Simulation summary

orthorhombic RbYCdS3 (Cmcm, orthorhombic) / r2SCAN+rVV10, without spin-orbit coupling, at 300 K / density-of-states mass of the electrons: 1.03 mₑ / density-of-states mass of the holes: 2.56 mₑ
orthorhombic MgTe2O5 (Pbcn, orthorhombic) / DFT (r2SCAN) / density-of-states mass of the electrons: 1.31 mₑ / density-of-states mass of the holes: 0.82 mₑ / electrons' least distance to the next band, among the states near their edge: 0.35 eV / electron mass in the lightest direction: 0.68 mₑ / electron mass in the heaviest direction: 2.74 mₑ / distance from the electrons' edge to the other spin's: 0.00 eV
wurtzite MgS / r2SCAN+rVV10, without spin-orbit coupling, at 300 K / density-of-states mass of the electrons: 0.28 mₑ / density-of-states mass of the holes: 1.79 mₑ
InNbO3 (C2/m) / a calculation of effective masses (r2SCAN on HSE06's structure, without spin-orbit coupling) / density-of-states mass of the electrons: 3.48 mₑ / density-of-states mass of the holes: 3.32 mₑ / mean hole mass: 2.18 mₑ / electrons' least distance to the next band, among the states near their edge: 0.02 eV / electron mass in the lightest direction: 1.17 mₑ / electron mass in the heaviest direction: 10.05 mₑ
monoclinic Zn2Ta2O7 (C2/m, monoclinic) / r2SCAN+rVV10 / density-of-states mass of the electrons: 1.48 mₑ / density-of-states mass of the holes: 5.34 mₑ / electrons' least distance to the next band, among the states near their edge: 0.90 eV / electron mass in the lightest direction: 0.86 mₑ / electron mass in the heaviest direction: 3.54 mₑ / distance from the electrons' edge to the other spin's: 0.00 eV
B3 BeTe / r2SCAN+rVV10 / density-of-states mass of the electrons: 1.02 mₑ / density-of-states mass of the holes: 1.39 mₑ / electrons' least distance to the next band, among the states near their edge: 0.66 eV / electron mass in the lightest direction: 0.37 mₑ / electron mass in the heaviest direction: 0.37 mₑ / distance from the electrons' edge to the other spin's: 0.00 eV
triclinic KSn(SO4)F (P-1, triclinic) / r2SCAN+rVV10 / density-of-states mass of the electrons: 1.71 mₑ / density-of-states mass of the holes: 1.47 mₑ / electrons' least distance to the next band, among the states near their edge: 0.13 eV / electron mass in the lightest direction: 0.90 mₑ / electron mass in the heaviest direction: 1.87 mₑ / distance from the electrons' edge to the other spin's: 0.00 eV
orthorhombic Ca2GeO4 (Pbam, orthorhombic) / r2SCAN+rVV10 / density-of-states mass of the electrons: 0.42 mₑ / density-of-states mass of the holes: 2.49 mₑ / electrons' least distance to the next band, among the states near their edge: 1.25 eV / electron mass in the lightest direction: 0.32 mₑ / electron mass in the heaviest direction: 0.55 mₑ / distance from the electrons' edge to the other spin's: 0.00 eV
tetragonal Ag2AlBS4 (I-4, tetragonal) / r2SCAN+rVV10, without spin-orbit coupling, at 300 K / density-of-states mass of the electrons: 0.30 mₑ / density-of-states mass of the holes: 2.68 mₑ
monoclinic Al2Si2O7 (C2/c, monoclinic) / r2SCAN+rVV10 / density-of-states mass of the electrons: 0.44 mₑ / density-of-states mass of the holes: 5.85 mₑ / electrons' least distance to the next band, among the states near their edge: 2.11 eV / electron mass in the lightest direction: 0.44 mₑ / electron mass in the heaviest direction: 0.45 mₑ / distance from the electrons' edge to the other spin's: 0.00 eV
trigonal SrMg2N2 (P-3m1, trigonal) / DFT (r2SCAN) / density-of-states mass of the electrons: 0.51 mₑ / density-of-states mass of the holes: 3.65 mₑ / electrons' least distance to the next band, among the states near their edge: 2.13 eV / electron mass in the lightest direction: 0.36 mₑ / electron mass in the heaviest direction: 0.48 mₑ / distance from the electrons' edge to the other spin's: 0.00 eV
monoclinic ZnTiNb2O8 (P2, monoclinic) / r2SCAN+rVV10 / density-of-states mass of the electrons: 8.06 mₑ / density-of-states mass of the holes: 5.40 mₑ / electrons' least distance to the next band, among the states near their edge: 0.10 eV / electron mass in the lightest direction: 1.41 mₑ / electron mass in the heaviest direction: 28.64 mₑ / distance from the electrons' edge to the other spin's: 0.00 eV
rhombohedral Li4Hf3S8 (R-3m, rhombohedral) / r2SCAN+rVV10 / density-of-states mass of the electrons: 1.30 mₑ / density-of-states mass of the holes: 2.40 mₑ / electrons' least distance to the next band, among the states near their edge: 0.00 eV / electron mass in the lightest direction: 0.49 mₑ / electron mass in the heaviest direction: 1.01 mₑ / distance from the electrons' edge to the other spin's: 0.00 eV
monoclinic RbAu(SeO4)2 (C2/m, monoclinic) / DFT (r2SCAN) / density-of-states mass of the electrons: 5.79 mₑ / density-of-states mass of the holes: 12.03 mₑ / electrons' least distance to the next band, among the states near their edge: 2.65 eV / electron mass in the lightest direction: 0.74 mₑ / electron mass in the heaviest direction: 39.04 mₑ / distance from the electrons' edge to the other spin's: 0.00 eV
monoclinic TlAsO2 (Cc, monoclinic) / DFT (r2SCAN) / density-of-states mass of the electrons: 0.93 mₑ / density-of-states mass of the holes: 5.03 mₑ / mean hole mass in r2SCAN: 2.72 mₑ / electrons' least distance to the next band, among the states near their edge: 0.80 eV / electron mass in the lightest direction: 0.43 mₑ / electron mass in the heaviest direction: 0.68 mₑ
rhombohedral La3YO6 (R-3, rhombohedral) / DFT (r2SCAN) / density-of-states mass of the electrons: 0.61 mₑ / density-of-states mass of the holes: 16.70 mₑ / electrons' least distance to the next band, among the states near their edge: 0.54 eV / electron mass in the lightest direction: 0.57 mₑ / electron mass in the heaviest direction: 0.66 mₑ / distance from the electrons' edge to the other spin's: 0.00 eV
orthorhombic ZnAl2GeN4 (Pmn2_1, orthorhombic) / a calculation of effective masses (r2SCAN on HSE06's structure, without spin-orbit coupling) / density-of-states mass of the electrons: 0.27 mₑ / density-of-states mass of the holes: 2.85 mₑ / mean hole mass: 1.72 mₑ / electrons' least distance to the next band, among the states near their edge: 2.06 eV / electron mass in the lightest direction: 0.26 mₑ / electron mass in the heaviest direction: 0.29 mₑ
trigonal Mg3Nb6O11 (P-3m1, trigonal) / r2SCAN, without spin-orbit coupling, at 300 K / density-of-states mass of the electrons: 2.80 mₑ / density-of-states mass of the holes: 3.23 mₑ
monoclinic CdZn2S3 (Cc, monoclinic) / a calculation of effective masses (r2SCAN on HSE06's structure, without spin-orbit coupling) / density-of-states mass of the electrons: 0.18 mₑ / density-of-states mass of the holes: 2.06 mₑ / mean hole mass: 0.87 mₑ / electrons' least distance to the next band, among the states near their edge: 1.36 eV / electron mass in the lightest direction: 0.19 mₑ / electron mass in the heaviest direction: 0.19 mₑ
clinosafflorite (CoAs2) / r2SCAN+rVV10 / density-of-states mass of the electrons: 1.67 mₑ / density-of-states mass of the holes: 1.01 mₑ / electrons' least distance to the next band, among the states near their edge: 0.00 eV / electron mass in the lightest direction: 0.53 mₑ / electron mass in the heaviest direction: 2.00 mₑ / distance from the electrons' edge to the other spin's: 0.00 eV
tetragonal ZnAlBS4 (I-4, tetragonal) / DFT (r2SCAN) / density-of-states mass of the electrons: 0.52 mₑ / density-of-states mass of the holes: 3.80 mₑ / electrons' least distance to the next band, among the states near their edge: 0.30 eV / electron mass in the lightest direction: 0.51 mₑ / electron mass in the heaviest direction: 0.52 mₑ / distance from the electrons' edge to the other spin's: 0.00 eV
orthorhombic Ba2CdO3 (Immm, orthorhombic) / DFT (r2SCAN) / density-of-states mass of the electrons: 1.33 mₑ / density-of-states mass of the holes: 3.55 mₑ / electrons' least distance to the next band, among the states near their edge: 1.93 eV / electron mass in the lightest direction: 0.42 mₑ / electron mass in the heaviest direction: 2.00 mₑ / distance from the electrons' edge to the other spin's: 0.00 eV
orthorhombic SrTeS3 (Pna2_1, orthorhombic) / r2SCAN+rVV10, without spin-orbit coupling, at 300 K / density-of-states mass of the electrons: 0.82 mₑ / density-of-states mass of the holes: 0.47 mₑ
monoclinic LiTl3O2 (C2/m, monoclinic) / DFT (r2SCAN) / density-of-states mass of the electrons: 1.13 mₑ / density-of-states mass of the holes: 2.83 mₑ / mean hole mass in r2SCAN: 1.36 mₑ / electrons' least distance to the next band, among the states near their edge: 0.77 eV / electron mass in the lightest direction: 0.20 mₑ / electron mass in the heaviest direction: 1.47 mₑ